DFT results

We ran PET-OMat-S (machine-learned potential) on Be<sub>2</sub>ZnCdSe<sub>4</sub> in Pm, #6 and found that its modulus of rigidity (Hill average) is 30.61 GPa, its Young's modulus (Voigt–Reuss–Hill average) is 78.18 GPa, its highest Γ-point phonon frequency of the simulation cell is 511.1 1/cm, its alloy formation enthalpy from the Pmn21 parent compounds BeZnSe<sub>2</sub> and BeCdSe<sub>2</sub> is 5.945 meV/atom, its VRH Poisson's ratio is 0.277 and its longitudinal sound velocity v<sub>l</sub> (polycrystalline) is 4.487 km s⁻¹.

When LiVS3 in Cm is calculated with PET-MAD-S 1.6 (machine-learned potential), the incompressibility is 16 GPa.

When V<sub>4</sub>SnTe<sub>8</sub> in F-43m, #216 is calculated with HSE06, the calculated VBM–CBM gap is 0.00 eV.

We ran Stillinger-Weber (force field) on Cd2Zn3Se3Te2 in R3m (+1% biaxial strain in the (11-20) plane) and found that its V/N is 27.1 Å³/atom.